DFT results

| Formula | Theory | Energy relative to the initial configuration [eV] |
|---|---|---|
| Si: the Si(001) surface with 1 Br, 1 Cl and 2 H added, structure b695f5 | PBEsol | -1.56 |